Simulation summary

Formula  Symmetry  Case  Method  Remark  Result
CaMg$_5$Sn$_6$  C2/m  -  r2SCAN meta-GGA  -  C$_{abs}$/V of a small sphere in water (400–700 nm) 9.7 μm²/μm³; C$_{abs}$/V of a small sphere in water (700–1350 nm) 3.0 μm²/μm³
Bi$_3$GaO$_6$  Cmc2$_1$  -  r2SCAN meta-GGA  -  electron effective mass m$_e$* along the a direction 0.54 m0; m$_e$* along c 1.3 m0; m$_e$* along b 1.9 m0
LiNdTi$_2$O$_6$  Pmc2$_1$  -  r2SCAN meta-GGA  -  elastic shear modulus 72.3 GPa; tensile modulus 185 GPa; Poisson's ratio 0.28; volumetric mass density 5.06 g cm⁻³; bulk modulus 138 GPa; A$_U$ 0.45
TiRhIr$_4$  Cmmm  -  r2SCAN meta-GGA  -  Ti 3d projected DOS at the Fermi level (states/eV per Ti atom) 0.54; Rh 4d projected DOS at the Fermi level (states/eV per Rh atom) 0.59; Ir 5d projected DOS at the Fermi level (states/eV per Ir atom) 0.92
Mg$_6$InSn$_{12}$  R$\bar{3}$  119Sn Mössbauer resonance  r2SCAN meta-GGA  -  average Mössbauer isomer shift (IS) referenced to CaSnO$_3$ or SnO$_2$ 2.73 mm/s
ZnY₂B₂  Cmmm, #65  -  r2SCAN meta-GGA  -  mean Bader atomic volume of yttrium 15.4 Å³; mean Bader atomic volume of zinc 25.0 Å³; mean Bader atomic volume of boron 13.5 Å³
Yb2CuGe6  Amm2  -  r2SCAN meta-GGA  -  Drude plasma energy ħΩ_p 3.87 eV; root-mean-square Fermi velocity 4.49 ×10⁵ m/s; resistivity–mean free path product (ρλ) 16.0 ×10⁻¹⁶ Ω m²; lowest Drude plasma frequency 2.07 eV; plasma frequency along the direction where it is highest 4.55 eV; ρ × λ (best axis) 11.9 ×10⁻¹⁶ Ω m²
Zr$_2$NbTe$_4$  C2/m  -  r²SCAN+rVV10  -  V$_{zz}$(Zr) -4.96 ×10²¹ V/m²; asymmetry parameter of the electric field gradient at Zr 0.10; magnitude of e²qQ/h at the Zr site 21.1 MHz; maximum zirconium nuclear quadrupole resonance (NQR) frequency 6.32 MHz; V$_{zz}$(Nb) -3.30 ×10²¹ V/m²; asymmetry parameter of the electric field gradient at Nb 0.96
ScMg$_3$Pt$_3$  Cmmm  -  r2SCAN meta-GGA  -  R(450 nm) 45 %; R(550 nm) 57 %; R(633 nm) 65 %; R(650 nm) 66 %
Sr$_2$Ag$_3$ZnGe$_4$  P$\bar{4}$m2  -  r2SCAN meta-GGA  -  4p orbital population per Ge atom (occupied states) 3.4; occupied Ge 4p band centre relative to E$_F$ -2.59 eV
Cs2SO3  P-3m1  -  HSE06 hybrid DFT  -  theoretical direct gap E$_g$^dir 5.65 eV; theoretical band gap with SOC 5.57 eV
Ca$_{28}$Al$_{11}$  Imm2  -  r2SCAN meta-GGA  -  3p orbital population per Al atom (occupied states) 3.8; occupied Al 3p band centre relative to E$_F$ -0.98 eV
PdAu$_8$Zn$_2$  C2/m  -  r2SCAN meta-GGA  -  Drude plasma energy ħΩ_p 7.32 eV; root-mean-square Fermi velocity 11.0 ×10⁵ m/s; resistivity–mean free path product (ρλ) 10.3 ×10⁻¹⁶ Ω m²; lowest Drude plasma frequency 7.02 eV; plasma frequency along the direction where it is highest 7.71 eV; ρ × λ (best axis) 9.58 ×10⁻¹⁶ Ω m²
LaPd2Al10  Fmmm  -  r2SCAN meta-GGA  -  C$_{abs}$/V of a small sphere in water (400–700 nm) 10 μm²/μm³; C$_{abs}$/V of a small sphere in water (700–1350 nm) 2.7 μm²/μm³
C7H5N3O2  P-1  -  r²SCAN+rVV10  -  2p orbital population per C atom (occupied states) 2.7; C 2p-band center vs. VBM (occupied states) -5.16 eV; 1s orbital population per H atom (occupied states) 0.6; H 1s-band center vs. VBM (occupied states) -6.24 eV; 2p orbital population per O atom (occupied states) 4.6; O 2p-band center vs. VBM (occupied states) -4.52 eV
Rb$_2$Cu$_3$AcF$_{12}$  R$\bar{3}$m  -  r2SCAN meta-GGA  -  total DOS at the Fermi energy calculated with SOC 0.04 per eV per atom
SrCr$_2$F$_6$  C2/m  -  r²SCAN+U  -  B/G 3.22; compressional wave velocity 4.61 km/s; transverse elastic wave velocity v$_t$ 2.16 km/s; Debye velocity 2.43 km/s; Debye characteristic temperature 291 K; minimum lattice thermal conductivity 0.80 W/(m K)
BaAgIn$_2$  Cmcm  -  r2SCAN meta-GGA  -  C$_{abs}$/V of a small sphere in water (400–700 nm) 16 μm²/μm³; C$_{abs}$/V of a small sphere in water (700–1350 nm) 6.7 μm²/μm³
Ti$_6$CuZn  P4/mmm  -  r2SCAN meta-GGA  -  mean Bader atomic volume of titanium 14.0 Å³; mean Bader atomic volume of copper 21.3 Å³; mean Bader atomic volume of zinc 21.6 Å³
Ni$_7$InSb$_2$  I4/mmm  -  r2SCAN meta-GGA  -  3d orbital population per Ni atom (occupied states) 8.9; occupied Ni 3d band centre relative to E$_F$ -1.69 eV; 5s orbital population per In atom (occupied states) 1.3; occupied In 5s band centre relative to E$_F$ -6.85 eV; 5p orbital population per In atom (occupied states) 2.5; occupied In 5p band centre relative to E$_F$ -3.88 eV
Au$_2$Zn$_2$Sn  P4/mbm  -  r2SCAN meta-GGA  -  perceptual lightness L* 92; a* 2; CIELAB b* (+ yellow, − blue) 1; chroma in the CIE L*a*b* colour space 2
Sc$_{12}$MgIn$_3$  P4/mmm  -  r2SCAN meta-GGA  -  electronic DOS at the Fermi energy 0.73 per eV per atom
ZrPtAl  P$\bar{6}$2m  -  r2SCAN meta-GGA  metallic, and in good metals electrons carry most of the heat  Wiedemann–Franz electronic thermal conductivity at 300 K 12 W/(m K); B/G 3.06; compressional wave velocity 4.93 km/s; transverse elastic wave velocity v$_t$ 2.35 km/s; Debye velocity 2.65 km/s; Debye characteristic temperature 302 K; minimum lattice thermal conductivity 0.79 W/(m K)
C$_8$H$_{20}$Ga$_2$O$_2$  P$\bar{1}$  -  r²SCAN+SOC  -  spin splitting of the valence band 0.00 meV; coefficient α of the SOC-induced valence-band spin splitting 0.00 eV Å; conduction-electron spin splitting 0.00 meV; spin-splitting coefficient α for conduction electrons 0.00 eV Å